Simulation summary

[transition-state theory on r2SCAN+rVV10] amorphous SiO2 with 4.1 OH per nm², reaction O-[C5H13O2Si]* + Hf(OtBu)4 → O-Hf(OtBu)3* + [C5H13O2Si]OtBu (Hf(OtBu)4 = tetrakis(tert-butoxo)hafnium) at a full inhibitor layer of trimethoxy(propyl)silane (bound by Si(nPr)(OMe)3 + H* → SiC5H13O2* + CH4O; 2.8 per nm²), 1.45 nm² cell, gas at 10 Pa (remark: not checked against measurements; from a constrained structure, not a true saddle; one patch of a glass that a learned potential made; the final products' energy is unknown; the slab has a lower form; with estimated vibrations): log10 of the net rate per site in s⁻¹, ignoring competing reactions (150 °C) = -60.6, log10 of the net rate per site in s⁻¹, ignoring competing reactions (250 °C) = -50.6, log10 of the net rate per site in s⁻¹, ignoring competing reactions (350 °C) = -43.8
[transition-state theory on optB88-vdW//r2SCAN+rVV10] amorphous Si3N4 with surface densities of 4.3 NH2 and 4.3 NH per nm², reaction Ru(dmbd)(CO)3 → RuC9H10O3(NH2)* (in which the surface's Si-N bond parts, with what it took from the surface in brackets; Ru(dmbd)(CO)3 = tricarbonyl(2,3-dimethylbutadiene)ruthenium) at a full inhibitor layer of acetylacetone (enol) (bound by Hacac + NH2* → C5H7O2* + NH3; 3.4 per nm²), less one molecule per cell,, 1.16 nm² supercell, gas pressure 10 Pa (remark: not checked against measurements; its edge-sharing tetrahedra may be unusually reactive; one patch of a glass that a learned potential made; the product can fall back, so it assumes a further step that takes 1 s; the slab has a lower form; with estimated vibrations): log10 of the net rate per site in s⁻¹, ignoring competing reactions (150 °C) = -20.8, log10 of the net rate per site in s⁻¹, ignoring competing reactions (250 °C) = -20.0, log10 of the net rate per site in s⁻¹, ignoring competing reactions (350 °C) = -19.4
[transition-state theory on r2SCAN+rVV10] pristine (100) surface of TiN, reaction [C4H9S]* + Hf(NMe2)4 → NMe2* + [C4H9S]Hf(NMe2)3 (Hf(NMe2)4 = tetrakis(dimethylamido)hafnium) at a full inhibitor layer of butanethiol (bound by BuSH → C4H9S* + ½ H2; 5.6 per nm²), less one molecule per cell,, 1.78 nm² supercell, gas pressure 10 Pa (remark: not checked against measurements; from a constrained structure, not a true saddle; its electronic state is in doubt; the final products' energy is unknown; the reference layer relaxed to a lower form; with estimated vibrations): log10 of the net rate per site in s⁻¹, ignoring competing reactions (150 °C) = -37.7, log10 of the net rate per site in s⁻¹, ignoring competing reactions (250 °C) = -31.9, log10 of the net rate per site in s⁻¹, ignoring competing reactions (350 °C) = -28.0
[transition-state theory on rev-vdW-DF2//r2SCAN+rVV10] a-HfO2 slab with 6.7 surface OH per nm², reaction O-H* + Hf(NMe2)4 → O-Hf(NMe2)3* + HNMe2 (Hf(NMe2)4 = tetrakis(dimethylamido)hafnium) at a full inhibitor layer of trichloro(propyl)silane (bound by Si(nPr)Cl3 + H* → SiC3H7Cl2* + HCl; 2.5 per nm²), less one molecule per cell,, 1.19 nm² supercell, gas pressure 10 Pa (remark: not checked against measurements; a surface atom is drawn up, over an unknown barrier; from a constrained structure, not a true saddle; one patch of a glass that a learned potential made; the top may be a constrained point on the way into the layer; with estimated vibrations): log10 of the net rate per site in s⁻¹, ignoring competing reactions (150 °C) = -9.7, log10 of the net rate per site in s⁻¹, ignoring competing reactions (250 °C) = -8.9, log10 of the net rate per site in s⁻¹, ignoring competing reactions (350 °C) = -8.3
[transition-state theory on rev-vdW-DF2//r2SCAN+rVV10] bare W(110), reaction [CH2O]* + Mo(cht)(CO)3 → [CH2O]Mo(cht)(CO)2* + CO (Mo(cht)(CO)3 = tricarbonyl(cycloheptatriene)molybdenum) at a full inhibitor layer of trimethoxy(propyl)silane (bound by Si(nPr)(OMe)3 → SiC5H13O2* + CH2O* + ½ H2; 2.0 per nm²), 1.48 nm² cell, gas at 10 Pa (remark: not checked against measurements; from a constrained structure, not a true saddle; the constraint may raise the top; the separated products may be too high; with estimated vibrations): log10 of the net rate per site in s⁻¹, ignoring competing reactions (150 °C) = -22.7, log10 of the net rate per site in s⁻¹, ignoring competing reactions (250 °C) = -19.3, log10 of the net rate per site in s⁻¹, ignoring competing reactions (350 °C) = -16.9
[transition-state theory on rev-vdW-DF2//r2SCAN+rVV10] a-Al2O3 slab with 7.2 surface OH per nm², reaction O-H* + WCl5 → O-WCl4* + HCl at a full inhibitor layer of (dimethylamino)trimethylsilane (bound by SiMe3(NMe2) + H* → SiC3H9* + C2H7N; 2.7 per nm²), 1.11 nm² supercell, gas pressure 10 Pa (remark: not checked against measurements; from a constrained structure, not a true saddle; one patch of a glass that a learned potential made; the slab has a lower form; with estimated vibrations): log10 of the net rate per site in s⁻¹, ignoring competing reactions (250 °C) = -10.3, log10 of the net rate per site in s⁻¹, ignoring competing reactions (400 °C) = -8.1, log10 of the net rate per site in s⁻¹, ignoring competing reactions (550 °C) = -6.7
[transition-state theory on r2SCAN+rVV10] Si(100)-(2×1), with one Cl on each dimer atom, reaction Cl* + SiMe3(NMe2) → NMe2* + SiMe3Cl (SiMe3(NMe2) = (dimethylamino)trimethylsilane), 1.18 nm² cell, gas at 10 Pa (remark: this method missed its lab check on sticking probabilities; a higher saddle may lie on the way): log10 of the net rate per site in s⁻¹, ignoring competing reactions (150 °C) = -22.1, log10 of the net rate per site in s⁻¹, ignoring competing reactions (250 °C) = -18.7, log10 of the net rate per site in s⁻¹, ignoring competing reactions (350 °C) = -16.3, log10 of the net rate per site in s⁻¹, ignoring competing reactions (450 °C) = -14.6
[transition-state theory on rev-vdW-DF2//r2SCAN+rVV10] clean Ru(0001), reaction Ru(cymene)(chd) → Ru(cymene)* + chd* (Ru(cymene)(chd) = (1,3-cyclohexadiene)(p-cymene)ruthenium) at a full inhibitor layer of aniline (bound by aniline → C6H6N* + ½ H2; 1.9 per nm²), 1.57 nm² supercell, gas pressure 10 Pa (remark: not checked against measurements; a spectator ligand has slipped on or left its metal; from a constrained structure, not a true saddle; its electronic state is in doubt; the product can fall back, so it assumes a further step that takes 1 s; with estimated vibrations): log10 of the net rate per site in s⁻¹, ignoring competing reactions (150 °C) = -19.3, log10 of the net rate per site in s⁻¹, ignoring competing reactions (250 °C) = -18.5, log10 of the net rate per site in s⁻¹, ignoring competing reactions (350 °C) = -18.0
[transition-state theory on optB88-vdW//r2SCAN+rVV10] Cu2O(100) with 5.6 bridging OH per 100 Å² (model for the native oxide on copper), reaction O-H* + RuO4 → O* and (RuO4·H)*, 1.43 nm² supercell, gas pressure 10 Pa (remark: r2SCAN+rVV10 missed its lab check on sticking probabilities; an electron probably moves on adsorption; its electronic state is in doubt; the product can fall back, so it assumes a further step that takes 1 s): log10 of the net rate per site in s⁻¹, ignoring competing reactions (150 °C) = -8.6, log10 of the net rate per site in s⁻¹, ignoring competing reactions (250 °C) = -7.1, log10 of the net rate per site in s⁻¹, ignoring competing reactions (350 °C) = -6.2, log10 of the net rate per site in s⁻¹, ignoring competing reactions (450 °C) = -6.2
[transition-state theory on r2SCAN+rVV10] a-Ta2O5 slab with 4.7 surface OH per nm², reaction O-H* + HfCp(NMe2)3 → O-Hf(C5H5)(NMe2)2* + HNMe2 (HfCp(NMe2)3 = (cyclopentadienyl)tris(dimethylamido)hafnium), 1.27 nm² supercell, gas pressure 10 Pa (remark: this method missed its lab check on sticking probabilities; an upper limit; no saddle was found; one patch of a glass that a learned potential made; the slab has a lower form): log10 of the net rate per site in s⁻¹, ignoring competing reactions (150 °C) = 4.1, log10 of the net rate per site in s⁻¹, ignoring competing reactions (250 °C) = 4.1, log10 of the net rate per site in s⁻¹, ignoring competing reactions (350 °C) = 4.0, log10 of the net rate per site in s⁻¹, ignoring competing reactions (450 °C) = 4.0
[transition-state theory on HSE06-D3(BJ)//r2SCAN+rVV10] amorphous WO3 with 4.1 OH per nm² (a model of tungsten's native oxide), reaction O-[C4H13NSi]* + HfCl4 → O-HfCl3* + [C4H13NSi]Cl at a full inhibitor layer of bis(dimethylamino)dimethylsilane (bound by SiMe2(NMe2)2 + 2 H* → SiC4H13N* + C2H7N; 2.0 per nm²), less one molecule per cell,, 1.46 nm² cell, gas at 10 Pa (remark: not checked against measurements; an upper limit; assumes that the by-product leaves freely; one patch of a glass that a learned potential made; the final products' energy is unknown; the product isn't quite the equation's; with estimated vibrations): log10 of the net rate per site in s⁻¹, ignoring competing reactions (150 °C) = -25.3, log10 of the net rate per site in s⁻¹, ignoring competing reactions (250 °C) = -17.9, log10 of the net rate per site in s⁻¹, ignoring competing reactions (350 °C) = -12.9
[transition-state theory on rev-vdW-DF2//r2SCAN+rVV10] bare Mo(110), reaction [O]* + MoO2Cl2 → Cl* + [O]MoO2Cl* at a full inhibitor layer of acetic acid (bound by AcOH → C2H3O* + O* + ½ H2; 3.9 per nm²), 1.54 nm² cell, gas at 10 Pa (remark: not checked against measurements; an unconfirmed saddle; the product can fall back, so it assumes a further step that takes 1 s; with estimated vibrations): log10 of the net rate per site in s⁻¹, ignoring competing reactions (250 °C) = -4.5, log10 of the net rate per site in s⁻¹, ignoring competing reactions (400 °C) = -5.6, log10 of the net rate per site in s⁻¹, ignoring competing reactions (550 °C) = -7.1